{"formula": "Al3 Ga1 N2 P2 (11-20) surface", "sg": "P3m1, No. 156", "case": "slab thickness = 8.7 Å", "xc": "HSE06", "electron affinity [eV]": 3.67}
{"formula": "silicon carbide", "sg": "R3m, No. 160", "case": "2D sheet, 2 ML", "experiment": "SiC (6H, P63mc): electron affinity = 3.7 eV (300 K)", "xc": "rVV10", "remark": "doubtful", "electron affinity [eV]": 2.80}
{"formula": "Fr1 H5 Rb4 (100) surface", "sg": "Immm, No. 71", "case": "slab thickness = 6.4 Å", "xc": "r²SCAN", "electron affinity [eV]": 0.84}
{"formula": "C1 F2 Y2", "case": "(11-20) surface slab, thickness t ≈ 7 Å (ordered-cell indices)", "xc": "N12", "electron affinity [eV]": 1.53}
{"formula": "Cl1 O3 Pb1 V1 (001) surface", "sg": "Pnma, No. 62", "case": "slab thickness = 7.1 Å", "xc": "HSE06", "electron affinity [eV]": 4.44}
{"formula": "Ga4 In2 Se1 Te5", "case": "2D sheet", "xc": "EV93", "remark": "doubtful", "electron affinity [eV]": 3.11}
{"formula": "Bi2 Ca1 S4", "case": "neutral Bi vacancy defect (Vac(Bi)) in a sheet, 28-atom supercell", "xc": "r2SCAN+D3(BJ)-ATM", "remark": "doubtful", "electron affinity [eV]": 5.43}
{"formula": "copper metavanadate (110) surface", "sg": "P-1, No. 2", "case": "slab thickness = 6.4 Å", "xc": "HISS", "electron affinity [eV]": 5.03}
{"formula": "S4 Sn1 Te1", "case": "neutral Te antisite on the S site (Te(S)) (next to 1 Sn and 2 Te) in a sheet, 36-atom supercell", "xc": "HLE16", "remark": "doubtful", "electron affinity [eV]": 6.35}
{"formula": "Cl3 Cs1 K2 (010) surface", "sg": "Immm, No. 71", "case": "slab thickness = 9.8 Å", "xc": "HSE06", "electron affinity [eV]": 0.94}
{"formula": "Pb4 S1 Se2 Te1 (11-20) surface", "sg": "R3m, No. 160", "case": "slab thickness = 8.7 Å", "xc": "HSE06", "electron affinity [eV]": 3.27}
{"formula": "2H-silver aluminum oxide (10-10) surface", "case": "slab thickness = 7.5 Å", "xc": "HSE06", "electron affinity [eV]": 3.38}
{"formula": "Br6 Cs1 Sb1 Sr1 (11-20) surface", "sg": "P312, No. 149", "case": "slab thickness = 15.2 Å", "xc": "r²SCAN", "remark": "doubtful: the cells may differ in a second way, such as a distortion that only some of them made, so their differences needn't come from the stated change", "electron affinity [eV]": 3.51}
{"formula": "Bi1 F1 Se2 Sr1", "sg": "P4/nmm, No. 129", "case": "2D sheet, 1-layer-thick film", "xc": "r2SCAN+D4", "electron affinity [eV]": 4.36}
{"formula": "Bi2 S1 Se2 (100) surface", "sg": "Pnma, No. 62", "case": "slab thickness = 11.5 Å", "xc": "HSEsol", "electron affinity [eV]": 4.28}
{"formula": "Co1 I1 S1", "sg": "C2/m, No. 12", "case": "2D sheet, 2 ML", "xc": "r2SCAN+rVV10", "electron affinity [eV]": 4.60}
{"formula": "β-TaNO (100) surface", "case": "slab thickness = 14.7 Å", "xc": "WC", "electron affinity [eV]": 4.98}
{"formula": "Pb2 S1 Se1 (100) surface", "sg": "Fmmm, No. 69", "case": "slab thickness = 10.6 Å", "xc": "HSE06", "electron affinity [eV]": 4.13}
{"formula": "Ga1 In1 S2", "sg": "Cm, No. 8", "case": "2D sheet, 1-layer-thick film", "xc": "HSE06+D3", "remark": "doubtful", "electron affinity [eV]": 3.29}
{"formula": "Lu2 O5 Ti1 (001) surface", "sg": "Cmcm, No. 63", "case": "slab thickness = 10.3 Å", "xc": "vdW-DF", "electron affinity [eV]": 1.33}
{"formula": "Al3 In2 P5 (11-20) surface", "sg": "R3m, No. 160", "case": "slab thickness = 6.0 Å", "xc": "GGA-PBEsol", "electron affinity [eV]": 5.00}
{"formula": "O6 Pt1 Sr1 W1 (11-20) surface", "sg": "P312, No. 149", "case": "slab thickness = 10.5 Å", "xc": "r²SCAN", "remark": "doubtful: a missing or small moment may come from starting with too little spin, or none", "electron affinity [eV]": 5.66}
{"formula": "Ge2 Si1 (110) surface", "sg": "Cmc2_1, No. 36", "case": "film thickness: 11.8 Å, termination: H", "xc": "TASK", "electron affinity [eV]": 2.90}
{"formula": "ZrPtSSe3", "sg": "Pm", "case": "sheet, 3 layers", "xc": "optB86b-vdW", "remark": "doubtful", "electron affinity [eV]": 4.87}